With GGA-PBE, we obtain for Al4 As1 P2 Sb1 in R3m, no. 160 a volume of 23.6 Å³/atom.
With DFT-LDA, we obtain for hcp nickel(10-10) (10.6 Å thick layer) (remark: doubtful: it includes the strain energy of another functional's geometry) an E_surf of 2.57 J/m2. As measured, Ni (Fm-3m) has a mean surface energy of 2.28 J/m² (solid-vapor surface).
Calculations on a neutral missing silicon atom in sinoite (disilicon dinitride oxide) (30-atom host supercell) with GGA-PBEsol yield a total magnetic moment per cell of 4 μ_B and a highest spin magnetic moment among all atomic sites of 0.572 μ_B.
With GGA-PBE, we obtain for NbSiC2 in P3m1 a density of states within about 0.2 eV of the Fermi energy of 0.604 states/eV per atom and a mean carrier speed at the Fermi energy of 2.932 10⁵ m/s.
Calculations on the (001) surface of β-SbO2 in C2/c (9.1 Å film) with GGA-PBEsol yield a work function Φ of 5.37 eV.
Calculations on pseudobrookite magnesium dititanate(001) (5.1 Å thick layer) with DFT-LDA (remark: doubtful: it includes the strain energy of another functional's geometry) yield an E_surf of 1.70 J/m2.
With GGA-PBEsol, we obtain for aluminum at the gallium position in Fe3 Ga1 in P4/mmm, no. 123 (1-in-8 doping, with -0.75% equibiaxial strain parallel to (001)) an energy of substitution of -0.15 eV.
With PET-MAD-S 1.6 (machine-learned potential), we obtain for Hf3 Mo1 N6 Ti2 in P-62m, no. 189 an isotropic aggregate V_S of 4.258 km s⁻¹ and a Debye temperature from elastic constants of 638.6 K.
With DFT-LDA, we obtain for Hg4 S1 Se1 Te2 in Pm, no. 6 a ρ_calc of 8.087 g/cc, an average nearest-neighbour interatomic distance of 2.622 Å, a mean separation ⟨d⟩ between selenium and its 4 closest neighbors of 2.673 Å and a mean separation ⟨d⟩ between sulfur and its 4 closest neighbors of 2.577 Å.
Calculations on α-SnS in Pnma with GGA-PBE yield a ΔH_f of -0.46 eV/atom. When it is measured, the formation enthalpy is -100 kJ/mol (298 K).
Calculations on a slab cut parallel to the (001) plane of manganese ditelluride (≈8 Å thick, Mn → Ti substitution at the outermost Mn sites) with r2SCAN meta-GGA yield a net magnetic moment μ of 0.34 μB/atom.
With PBE+D3, we obtain for a neutral Cd-on-Zn antisite in ZnCd3Te4 in P-43m (32-atom cell, from the pure elements) (remark: doubtful: it includes the strain energy of another functional's geometry) a formation energy of 0.10 eV.